DFT results

| compound | space group | functional | volume in a learned potential, at its own relaxed structure [Å³ per atom] | formation energy in a learned potential, at its own relaxed structures [eV per atom] | energy above rivals in a learned potential, at its own relaxed structures [meV per atom] |
|---|---|---|---|---|---|
| Cu9Se5 | No. 82 | the learned potential PET-MAD, at its own relaxed structure and not DFT's | 16.89 | 0.029 | 200 |
| CsPa2P3 | No. 164 | the learned potential PET-MAD, at its own relaxed structure and not DFT's | 26.83 | -1.352 | 3 |
| CuNb4SiTe8 | No. 82 | the learned potential PET-MAD, at its own relaxed structure and not DFT's | 29.65 | -0.294 | 256 |
| CaTh2Ge2 | No. 127 | the learned potential PET-MAD, at its own relaxed structure and not DFT's | 27.17 | -0.714 | 92 |